crystal	space group	method	lattice constant a [Å]	lattice constant b [Å]	lattice constant c [Å]
Dy₂Se₅V	Pbam	DFT (PBE)	8.115	11.58	3.834